First-principles data

wet-etch step in which aqueous HF2⁻ breaks the Ge-Si bond of the SiGe cluster model GeHF2-SiH3, 3 additional explicit water molecules, 1 M etchant, associative mechanism by PBE0-D3(BJ)/SMD//B3LYP-D4 (remark: this method missed its lab check; B3LYP-D4 and ωB97M-V disagree, so the saddle may be misplaced; ωB97M-V's barriers for Ge and SiGe are far above those from measured etch rates) -> Gibbs energy barrier at 25 °C (largest rise from the reactants or any minimum reached first) 150.4 kJ/mol, log10 of the Eyring rate per bond in s⁻¹ (25 °C, 1 mol/L of etchant) -13.6
the aqueous cleavage of the Si-F bond of Si(OH)3-F by water (helped by H3PO4), 3 further explicit waters, etchant at 1 mol/L, associative path by ωB97M-V/SMD//B3LYP-D4 (remark: this method missed its lab check) -> Gibbs energy barrier at 25 °C (largest rise from the reactants or any minimum reached first) 76.3 kJ/mol, log10 of the Eyring rate per bond in s⁻¹ (25 °C, 1 mol/L of etchant) -0.6, log10 of the second-order Eyring rate constant per bond in L mol⁻¹ s⁻¹ (25 °C, dilute limit) -0.6
aqueous oxidation of the Si-Si bond of Si(BH3⁻)(SiH3)(OH)-SiH3 (a cluster model of silicon with boron) by HO2⁻, reactants plus 3 explicit H2O, etchant conc. 1 M, multistep oxidative route by ωB97M-V/C-PCM//B3LYP-D4 (remark: this method missed its lab check; continuum solvation is poor at so high a charge) -> Gibbs energy barrier at 25 °C (largest rise from the reactants or any minimum reached first) 55.6 kJ/mol, log10 of the Eyring rate per bond in s⁻¹ (25 °C, 1 mol/L of etchant) 3.1
Si–O bond-breaking reaction of water with Si(OSiH3)(OH)2-OSiH3 (a cluster mimicking SiO2) promoted by H2PO4⁻(aq), 3 additional explicit water molecules, 1 M etchant, associative mechanism by ωB97M-V/C-PCM//B3LYP-D4 (remark: this method missed its lab check) -> Gibbs energy barrier at 25 °C (largest rise from the reactants or any minimum reached first) 58.8 kJ/mol, log10 of the Eyring rate per bond in s⁻¹ (25 °C, 1 mol/L of etchant) 2.5
the aqueous cleavage of the Si-Si bond of Si(SiH3)F2-SiH3 (a cluster model of silicon) by NH3, 3 further explicit waters, etchant at 1 mol/L, associative path by PBE0-D3(BJ)/SMD//B3LYP-D4 (remark: this method missed its lab check) -> Gibbs energy barrier at 25 °C (largest rise from the reactants or any minimum reached first, even off the path) 106.4 kJ/mol, log10 of the Eyring rate per bond in s⁻¹ (25 °C, 1 mol/L of etchant) -5.8
aqueous cleavage of the Si-O bond of Si(OSiH3)F2-OSiH3 (a cluster model of SiO2) by water (helped by acetic acid), 3 additional explicit water molecules, 1 M etchant, associative mechanism by LC-ωPBE-D3(BJ)/SMD//B3LYP-D4 (remark: this method missed its lab check) -> Gibbs energy barrier at 25 °C (largest rise from the reactants or any minimum reached first) 45.8 kJ/mol, log10 of the Eyring rate per bond in s⁻¹ (25 °C, 1 mol/L of etchant) 4.8
aqueous cleavage of the Si-C bond of Si(OH)3-CH2NH2 (a cluster model of a low-k film, as made or after a plasma) by acid hydrolysis with H3O⁺, 3 additional explicit water molecules, 1 M etchant, associative mechanism by ωB97M-V/C-PCM//B3LYP-D4 (remark: this method missed its lab check) -> Gibbs energy barrier at 25 °C (largest rise from the reactants or any minimum reached first) 162.2 kJ/mol, log10 of the Eyring rate per bond in s⁻¹ (25 °C, 1 mol/L of etchant) -15.6
Si-O bond breaking by F⁻(aq) in SiO2 modeled as a Si(OSiH3)3-OH cluster, 3 additional explicit water molecules, 1 M etchant, associative mechanism by PBE0-D3(BJ)/SMD//B3LYP-D4 (remark: this method missed its lab check) -> Gibbs energy barrier at 25 °C (largest rise from the reactants or any minimum reached first) 92.2 kJ/mol, log10 of the Eyring rate per bond in s⁻¹ (25 °C, 1 mol/L of etchant) -3.4
wet-etch step in which aqueous OH⁻ breaks the Ge-Si bond of the SiGe cluster model Ge(SiH3)2(OH)-SiH3, 3 extra explicit H2O, [etchant] = 1 M, direct route, no adduct by ωB97M-V/C-PCM//B3LYP-D4 (remark: this method missed its lab check; ωB97M-V's barriers for Ge and SiGe are far above those from measured etch rates) -> Gibbs energy barrier at 25 °C (largest rise from the reactants or any minimum reached first) 84.3 kJ/mol, log10 of the Eyring rate per bond in s⁻¹ (25 °C, 1 mol/L of etchant) -2.0
the aqueous cleavage of the Zr-O bond of Zr(OH)2F-OZr(OH)3 (a cluster model of ZrO2) by HCl, 3 further explicit waters, etchant at 1 mol/L, its parts already together, a path on which the metal first binds the new group by ωB97M-V/SMD//B3LYP-D4 (remark: this method missed its lab check; the metal has fewer neighbors than in many solids, so may react far more easily than its film; the metal may hold too few waters; ωB97M-V's barriers on metals are below measured ones; forms with a further bridge, which can be much lower, were left out) -> Gibbs energy barrier at 25 °C (largest rise from the reactants or any minimum reached first) 53.8 kJ/mol, log10 of the Eyring rate per bond in s⁻¹ (25 °C, 1 mol/L of preassociated etchant) 3.4
aqueous cleavage of the Si-O bond of Si(OH)2-O in the ring Si(OH)2O(Si(OH)2O)3 (a cluster model of SiO2) by HF with H3O⁺, 3 extra explicit H2O, [preassociated etchant] = 1 M, associative alternative to the lowest-energy path found by ωB97M-V/SMD//B3LYP-D4 (remark: this method missed its lab check) -> Gibbs energy barrier at 25 °C (largest rise from the reactants or any minimum reached first) 47.0 kJ/mol
aqueous cleavage of the Y-O bond of Y(OH)2(H2O)-OSi(OH)3 (a cluster model of a silicate of Y) by acid hydrolysis with H3O⁺, 1 M etchant, +3 explicit H2O, hydrolytic cleavage by PBE0-D3(BJ)/SMD//B3LYP-D4 (remark: this method missed its lab check; the metal has fewer neighbors than in many solids, so may react far more easily than its film; the metal may hold too few waters; ωB97M-V's barriers on metals are below measured ones; forms with a further bridge, which can be much lower, were left out) -> Gibbs energy barrier at 25 °C (largest rise from the reactants or any minimum reached first) 34.4 kJ/mol, log10 of the Eyring rate per bond in s⁻¹ (25 °C, 1 mol/L of etchant) 6.8
reaction of the silicon oxynitride model cluster Si(OSiH3)2(NH2)-NHSiH3 with HF in water to break the Si–N bond, associative alternative to the lowest reaction path identified, at 1 M etchant with 3 more explicit waters by ωB97M-V/SMD//B3LYP-D4 (remark: this method missed its lab check; ωB97M-V's Si-N barriers are far below those from measured etch rates) -> Gibbs energy barrier at 25 °C (largest rise from the reactants or any minimum reached first) 69.4 kJ/mol
the aqueous oxidation of the Si-Si bond of Si(OH)-Si at a corner of a ten-atom cage cut from silicon and capped with H, as on a (111) face (a cluster model of silicon) by H2O2, 3 further explicit waters, etchant at 1 mol/L, multistep oxidation by LC-ωPBE-D3(BJ)/SMD//B3LYP-D4 (remark: this method missed its lab check) -> Gibbs energy barrier at 25 °C (largest rise from the reactants or any minimum reached first) 111.9 kJ/mol, log10 of the Eyring rate per bond in s⁻¹ (25 °C, 1 mol/L of etchant) -6.8
aqueous-phase scission of the yttrium–oxygen bond in Y(OH)2(H2O)-OY(OH)2(H2O) (a molecular model for Y2O3) by HF, with 3 extra explicit water molecules and 1 M etchant, route where the new group first attaches to the metal by r²SCAN-D4/SMD//B3LYP-D4 (remark: this method missed its lab check; the metal has fewer neighbors than in many solids, so may react far more easily than its film; the metal may hold too few waters; ωB97M-V's barriers on metals are below measured ones; forms with a further bridge, which can be much lower, were left out) -> Gibbs energy barrier at 25 °C (largest rise from the reactants or any minimum reached first) 30.5 kJ/mol, log10 of the Eyring rate per bond in s⁻¹ (25 °C, 1 mol/L of etchant) 7.4
silicon nitride wet-etch step in which aqueous H3O⁺ breaks the Si-N bond of the model cluster Si(NHSiH3)(NH2)2-NHSiH3 by acid hydrolysis, 3 additional explicit water molecules, 1 M etchant, associative mechanism by LC-ωPBE-D3(BJ)/SMD//B3LYP-D4 (remark: this method missed its lab check; probably overstates the barrier, as another protonated group would leave first; ωB97M-V's Si-N barriers are far below those from measured etch rates) -> Gibbs energy barrier at 25 °C (largest rise from the reactants or any minimum reached first) 67.3 kJ/mol, log10 of the Eyring rate per bond in s⁻¹ (25 °C, 1 mol/L of etchant) 1.0
silicon nitride Si-N scission by OH⁻ with N(CH3)4⁺ (aqueous, cluster model Si(NHSiH3)2(OH)-NHSiH3), 3 extra explicit H2O, [preassociated etchant] = 1 M, associative alternative to the lowest-energy path found by ωB97M-V/C-PCM//B3LYP-D4 (remark: this method missed its lab check; ωB97M-V's Si-N barriers are far below those from measured etch rates) -> Gibbs energy barrier at 25 °C (largest rise from the reactants or any minimum reached first) 65.3 kJ/mol
OH⁻-mediated Si–N bond breaking in the Si(NH2)3-NHSiH3 cluster model of silicon nitride in water, associative alternative to the lowest reaction path identified, at 1 M etchant with 3 more explicit waters by ωB97M-V/C-PCM//B3LYP-D4 (remark: this method missed its lab check; ωB97M-V's Si-N barriers are far below those from measured etch rates) -> Gibbs energy barrier at 25 °C (largest rise from the reactants or any minimum reached first) 85.5 kJ/mol
hydrolysis of the Ge-Ge bond in Ge(GeH3)3-GeH3 (a cluster model of germanium) in aqueous solution, 3 additional explicit water molecules, pure water, direct pathway without an adduct, not the lowest path found by r²SCAN-D4/SMD//B3LYP-D4 (remark: this method missed its lab check; ωB97M-V's barriers for Ge and SiGe are far above those from measured etch rates) -> Gibbs energy barrier at 25 °C (largest rise from the reactants or any minimum reached first) 189.3 kJ/mol
wet-etch step in which HF and H3O⁺ in water jointly break the Si-O bond of the SiO2 cluster model SiF3-OSiH3, 3 extra explicit H2O, [preassociated etchant] = 1 M, associative alternative to the lowest-energy path found by ωB97M-V/SMD//B3LYP-D4 (remark: this method missed its lab check) -> Gibbs energy barrier at 25 °C (largest rise from the reactants or any minimum reached first) 45.6 kJ/mol
the aqueous oxidation of the In-As bond of In(OH)2(H2O)-AsH2 (a cluster model of InAs) by HO2⁻, 3 further explicit waters, etchant at 1 mol/L, multistep oxidation by PBE0-D3(BJ)/SMD//B3LYP-D4 (remark: this method missed its lab check; the metal has fewer neighbors than in many solids, so may react far more easily than its film; the metal may hold too few waters; ωB97M-V's barriers on metals are below measured ones) -> Gibbs energy barrier at 25 °C (largest rise from the reactants or any minimum reached first) 93.8 kJ/mol, log10 of the Eyring rate per bond in s⁻¹ (25 °C, 1 mol/L of etchant) -3.6
aqueous cleavage of the Si-O bond of Si(OH)-O at a bridgehead of the cage Si(OSiH2O)3SiH (a cluster model of SiO2) by F⁻, 3 additional explicit water molecules, 1 M etchant, associative mechanism by LC-ωPBE-D3(BJ)/SMD//B3LYP-D4 (remark: this method missed its lab check) -> Gibbs energy barrier at 25 °C (largest rise from the reactants or any minimum reached first) 67.6 kJ/mol, log10 of the Eyring rate per bond in s⁻¹ (25 °C, 1 mol/L of etchant) 1.0
aqueous-phase scission of the indium–antimony bond in InCl2(H2O)-SbH2 (a molecular model for InSb) by HCl, +3 explicit H2O, 1 M etchant in already associated form, alternative to the lowest route found, entering ligand binds the metal first by ωB97M-V/C-PCM//B3LYP-D4 (remark: this method missed its lab check; the metal has fewer neighbors than in many solids, so may react far more easily than its film; the metal may hold too few waters; ωB97M-V's barriers on metals are below measured ones) -> Gibbs energy barrier at 25 °C (largest rise from the reactants or any minimum reached first) 105.7 kJ/mol
cleavage of the Si-N bond in Si(NH2)2F-NHSiH3 (a Si3N4 model cluster) by aqueous F⁻, 1 M etchant plus 2 more explicit water molecules, associative channel, second alternative to the lowest channel identified by r²SCAN-D4/SMD//B3LYP-D4 (remark: this method missed its lab check; ωB97M-V's Si-N barriers are far below those from measured etch rates) -> Gibbs energy barrier at 25 °C (largest rise from the reactants or any minimum reached first) 78.4 kJ/mol